bond-breaking step CH₃CH(CH₃)OH* → CH₃CH(CH₂)OH* + H* on chlorine-precovered iridium (111), 7.8 Cl nm⁻², periodic surface cell of 1.03 square nanometres / r²SCAN+rVV10//rev-vdW-DF2 (remark: the same calculation in rev-vdW-DF2 missed its lab check on clean surfaces' barriers; the layer rearranges into a higher form than its reference, and a lower one may exist; the search may have missed a lower arrangement of the layer) / forward activation barrier from the adsorbed reactant: 1.04 eV / transition-state energy relative to the gas-phase reactant: 0.31 eV / ΔΔE_TS (covered − clean, each vs. gas phase): 0.82 eV
breakup of surface-bound Mo(C₆H₆)(CO)₃ into adsorbed Mo(C₆H₆)(CO)₂ and CO fragments on the (110) face of molybdenum already carrying 9.1 NH per square nanometer, periodic surface cell of 1.75 square nanometres / optB88-vdW//rev-vdW-DF2 (remark: the same calculation in rev-vdW-DF2 missed its lab check on clean surfaces' barriers; the layer rearranges into a lower form than its reference; the barrier may be too high, as the path starts above the reactants' lowest state; counts from the reactant's rearranged layer; the top may be too high, as its layer is in a higher form than the reactant's) / forward activation barrier from the adsorbed reactant: 1.20 eV
reaction Ru(CH2CHCHCH2)(PhEt)* → Ru(CH2CHCCH2)(PhEt)* + H* on Ru(10-15) precovered with 11.8 H per nm², 1.69 nm² cell, PhEt: ethylbenzene / r²SCAN+rVV10//rev-vdW-DF2 (remark: the same calculation in rev-vdW-DF2 missed its lab check on clean surfaces' barriers; an adsorbate's ring lies on the surface, and has nearly left its metal) / forward activation barrier from the adsorbed reactant: 0.83 eV
decomposition of surface-bound CH₃CH to surface-bound CH₂CH and hydrogen adatom on Rh(100) / r²SCAN+rVV10//rev-vdW-DF2 (remark: the same calculation in rev-vdW-DF2 missed its lab check) / forward activation barrier from the adsorbed reactant: 0.49 eV
reaction Co(tmeda)Cl2* → Co(CH3N(CH3)CH2CHN(CH3)CH3)Cl2* + H* on Co/Si-terminated CoSi2(110), tmeda: tetramethylethylenediamine / optB88-vdW//rev-vdW-DF2 (remark: the same calculation in rev-vdW-DF2 missed its lab check; a much lower path may exist; further bonds break past the saddle) / forward activation barrier from the adsorbed reactant: 1.14 eV / transition-state energy relative to the gas-phase reactant: -1.29 eV
bond scission in Ni(PF₃)₃* to give Ni(PF₃)₂* and PF₃* on NiSi(010) with a mixed Ni–Si termination (axis convention b < a < c) / rev-vdW-DF2 (remark: this method missed its lab check; the surface itself rearranges) / forward activation barrier from the adsorbed reactant: 0.18 eV
reaction Al(N(CH3)2)2* → Al(N(CH3)2)* + N(CH3)2* on Al-terminated D023-ZrAl3(110) / optB88-vdW//rev-vdW-DF2 (remark: the same calculation in rev-vdW-DF2 missed its lab check) / forward activation barrier from the adsorbed reactant: 0.87 eV
the reaction SiH2I2* → SiHI2* + H* on Si-terminated tetragonal WSi2(112) precovered with 14.5 F per nm², 1.24 nm² cell / optB88-vdW//rev-vdW-DF2 (remark: the same calculation in rev-vdW-DF2 missed its lab check on clean surfaces' barriers; the surface itself rearranges; the layer rearranges into a lower form than its reference; the layer has a lower arrangement that the search missed; counts from the reactant's rearranged layer; may include a further rebuilding of the surface; only an estimate, as no saddle converged) / forward activation barrier from the adsorbed reactant: 1.65 eV
reaction AlH3(N(CH3)3)* → AlH2(N(CH3)3)* + H* on Al-terminated RuAl(100) precovered with 1.9 chd per nm², 1.61 nm² cell, chd: 1,3-cyclohexadiene / optB88-vdW//rev-vdW-DF2 (remark: the same calculation in rev-vdW-DF2 missed its lab check on clean surfaces' barriers) / forward activation barrier from the adsorbed reactant: 0.74 eV / transition-state energy relative to the gas-phase reactant: -1.58 eV